Calculated properties

crystal & case & method & remark & result \\
\hline
clean (0001) face of Al$_{2}$O$_{3}$ in the alpha phase & Cl atom (in Cl2Si; bonded to Si, and to Al of the surface; Cl-Si 2.35 Å, Cl-surface Al 2.28 Å) of the adsorbed product of the step SiCl3* → SiCl2* + Cl* (earlier: Si2Cl6 dissociates at its bond to SiCl3; SiCl3 = trichlorosilyl), surface coverage 0.73 nm⁻² & PBEsol ΔSCF on r2SCAN+rVV10 geometries & not checked against measurements; the product may have lower forms & Cl 2p3/2 core-electron binding energy shift (ΔCEBE) relative to Cl bound to Si in an isolated Si$_{2}$Cl$_{6}$ molecule -1.24 eV \\
clean (001)-oriented monoclinic HfO$_{2}$ surface & Cl atom (in Cl4Ta; bonded to Ta; one of 2 alike) of reacted TaCl5 (split into Cl4Ta (on Hf and O) and Cl (on Hf)), surface coverage 0.95 nm⁻² & r2SCAN ΔSCF on r2SCAN+rVV10 geometries & not checked against measurements; the surface is metastable, as it has a lower form; other products may be lower & E$_{B}$(Cl 2p3/2) minus mean E$_{B}$ of the 5 Cl bonded to Ta in gaseous TaCl$_{5}$ -2.01 eV; initial-state term of the Cl 2p3/2 core-level binding-energy shift relative to Cl with an Ta neighbour in gaseous TaCl$_{5}$, averaged over 5 such atoms -0.97 eV; final-state component of the Cl 2p3/2 core-level shift (CLS) vs. Cl bonded to Ta in gas-phase TaCl$_{5}$, mean of 5 such atoms -1.04 eV \\
a-SiO$_{2}$ (4.1 OH/nm²) & Cl atom (in a molecule with no bond to the surface; bonded to Si; one of 2 alike) of intact adsorbed SiMe2Cl2, surface coverage 0.69 nm⁻² & PBEsol ΔSCF on r2SCAN+rVV10 geometries & not checked against measurements; one small patch, and a learned potential made the glass; the surface is metastable, as it has a lower form & core-level Cl 2p3/2 binding-energy shift (relative to Cl bonded to Si in gaseous SiMe2Cl2) -0.41 eV \\